Simulation summary

Q: What does PET-OMAD-S (machine-learned potential) give for In4Al3N6Sb (#160) (remark: without LO-TO splitting)?
A: The highest zone-center phonon is 773 cm-1.

Task: estimate the r2SCAN meta-GGA result for Mg2Si (Fm-3m) (+1.6% uniaxial strain along [111]).
Answer: lattice constant a 6.351 Å, density 1.989 g/cm³, mean distance to the nearest neighbour 2.740 Å, shortest distance from Si to its first shell of neighbours 2.740 Å, longest distance from Si to its first shell of neighbours 2.780 Å and mean transverse strain -0.253 %
Experimentally, unstrained Mg2Si (Fm-3m) has a density of 1.99 g/cm³ (300 K). Experimentally, unstrained Mg2Si (antifluorite, Fm-3m) has a = 6.338 Å (298 K).

Q: What does optB88-vdW give for Co3NiAl2 (#8) (remark: doubtful: it includes the strain energy of another functional's geometry)?
A: The formation energy is -0.25 eV/atom.

Q: What does HSE12s give for MgAg2ZrSe4 (I-4) (on the lattice of MgAg2TiSe4)?
A: The calculated band gap is 2.63 eV.

Task: estimate the vdW-DF2 result for CaAuAs (P63mc).
Answer: formation energy -0.88 eV/atom

Task: estimate the DFT (PBEsol) result for CoNiCu3 (#8) (sheared by +3.6% between the [001] and [010] axes).
Answer: calculated band gap 0.00 eV

Q: What does r2SCAN+rVV10 give for cubic perovskite SrTaO3 (Pm-3m)?
A: The formation energy is -3.18 eV/atom.

Q: What does vdW-DF-cx give for Fe4O5 (#63) (remark: not the ground state)?
A: The magnetic moment is 1.89 μB/atom.

Task: estimate the HSE06+D3 result for Kr (Fm-3m) (+3% biaxial strain in the (111) plane, other dimensions held).
Answer: electron effective mass 0.54 m_e
In experiments on unstrained Kr (solid, Fm-3m), the electron mass is 0.5 m_e (from Wannier series of methyl iodide impurity, impurity absorption spectra).

Task: estimate the PET-OMat-S (machine-learned potential) result for SrMgSi4 (#191).
Answer: bulk modulus 49 GPa

Q: What does DFT-LDA give for Ag2CuRu2 (#139)?
A: The calculated band gap is 0.00 eV.

Task: estimate the DFT (PBEsol) result for Ba2RuZnO6 (#225) (remark: not the ground state).
Answer: longitudinal speed of sound in a polycrystal 5.679 km/s, transverse speed of sound in a polycrystal 2.978 km/s and elastic Debye temperature 423.2 K

Q: What does HSE06+D3 give for C2H6Hg (#14) (under 0.5 GPa pressure)?
A: The longest distance from H to its first shell of neighbours is 1.092 Å and the change in volume is -5.391 %.

Q: What does DFT (PBEsol) give for RbCuC2 (P4/mmm) (remark: doubtful)?
A: The hole mass (harmonic mean over directions) is 0.991 m_e.

Q: What does mBJ give for Ba3GeS4 (#123)?
A: The electron effective mass is 0.33 m_e.

Task: estimate the DFT (PBEsol) result for Sc6WO12 (R-3) (at 3 GPa).
Answer: hole mass (harmonic mean over directions) 1.135 m_e

Task: estimate the SCAN result for Ba3Mg2Cu2Sb4 (#164).
Answer: calculated band gap 0.33 eV

Q: What does DFT-LDA give for MnPtNi2N (#123) (120° magnetic spiral)?
A: The density of states within about 0.4 eV of the Fermi level is 0.966 states/eV per atom, the largest spin moment on one atom is 2.612 μB and the energy relative to the parallel start is -54.02 meV per Mn atom.

Q: What does DFT-LDA give for ZrCd3 (Pm-3m)?
A: The calculated band gap is 0.00 eV.

Task: estimate the r2SCAN+rVV10 result for Sc4Ag2TlAl (#166).
Answer: density of states within about 0.2 eV of the Fermi level 0.651 states/eV per atom

Q: What does TM give for KRhF6 (R-3) (+2% biaxial strain in the (10-10) plane)?
A: The largest spin moment on one atom is 1.179 μB.

Task: estimate the SCAN result for InBPSb (P3m1).
Answer: volume 21.6 Å³/atom

Q: What does mTASK give for InSnO3 (#162)?
A: The electron effective mass is 0.24 m_e.

Task: estimate the DFT (PBEsol) result for Fe5Co3 (I4/mmm).
Answer: magnetic moment 2.28 μB/atom